* CrN₄VW₂ (Pmm2), (2,2) superlattice: GGA-PBE average nearest-neighbor distance around Cr (CN = 6) 2.108 angstrom